Crystal, Space group, Functional, Result
GePb₃, I4̄2d, LDA, bulk modulus B_0 40 GPa
Hf₂TiSe₄Te₂, C2/m, r2SCAN+D3(BJ), formation energy from the elements -1.26 eV/atom
Ti₃S₂Se₄, P3̄m1, r2SCAN+rVV10, mean atomic volume 21.1 Å³/atom
NaLiBe₂As₂, P3̄m1, TASK, computed electronic band gap 2.42 eV